{"formula": "reaction Ru(cymene)(chd)* → Ru(cyclo[C(CH(CH3)2)CHCHC(CH2)CHCH])(chd)* + H* on Ru(0001) precovered with 10.1 H per nm²", "case": "1.59 nm² cell, chd: 1,3-cyclohexadiene, cymene: p-cymene", "xc": "r2SCAN+rVV10//rev-vdW-DF2", "remark": "the same calculation in rev-vdW-DF2 missed its lab check on clean surfaces' barriers; the search may have missed a lower arrangement of the layer; any barrier to entering the layer is left out", "transition-state energy referenced to the vapor-phase reactant [eV]": -1.50}
{"formula": "C6H6 loss from Mo(C6H6)2* to give Mo(C6H6)* and C6H6* on Mo(110) with a pre-existing adlayer of 1.7 C6H6 per nm²", "case": "1.75 nm² cell", "xc": "optB88-vdW//rev-vdW-DF2", "remark": "the same calculation in rev-vdW-DF2 missed its lab check on clean surfaces' barriers; DFT didn't follow the whole path", "transition-state energy referenced to the vapor-phase reactant [eV]": -1.98}